Crystal & Functional & Remark & Reaction energy (each species adsorbed separately) [eV] \\
\hline
the reaction CF3C(O)CO* → CC(CF3)O* + O* on Ir(100) & RPBE//rev-vdW-DF2 & not checked against measurements & 0.06 \\